Calculated properties

Within LAK on r2SCAN geometries, an In atom (bonded to 5 O; 3.61 Å from the defect) at an O vacancy (charge +2; the missing O was bonded to 1 In and 2 Ga; nearest metals In at 2.1 Å, Ga at 2.6 Å, Ga at 2.6 Å, In at 3.3 Å and Zn at 3.4 Å) in InGaZnO4 in a low-density amorphous state at 5.53 g/cm³ (remark: such values missed their lab check, which had only other elements; a learned potential made the glass; the sign means little, as η is near 1) is found to have a ¹¹⁵In C_Q of 161 MHz.
Within LAK on r2SCAN geometries, an In atom (bonded to 6 O at 2.05 to 2.54 Å) in amorphous In2O3 (defect-free, quenched sample 3) (remark: such values missed their lab check, which had only other elements; a learned potential made the glass) is found to have a ¹¹⁵In C_Q of 297 MHz.
Within LAK on r2SCAN geometries, an In atom (bonded to 6 O; 3.99 Å from the defect) at an O vacancy holding two H (charge +2; as one H on metal and a hydroxyl; the missing O was bonded to 2 In and 2 Zn; nearest metals Zn at 1.9 Å, In at 2.2 Å, In at 2.2 Å, Zn at 2.6 Å and Zn at 3.5 Å) in amorphous In-Ga-Zn oxide (In:Ga:Zn = 2:1:1) (remark: such values missed their lab check, which had only other elements; a learned potential made the glass) is found to have a ¹¹⁵In C_Q of 235 MHz.
An In atom (bonded to 5 O at 2.08 to 2.17 Å) in amorphous In-Ga oxide (In:Ga = 3:1) (defect-free, quenched sample 4) was studied in LAK on r2SCAN geometries (remark: such values missed their lab check, which had only other elements; a learned potential made the glass), where its ¹¹⁵In C_Q equals 186 MHz.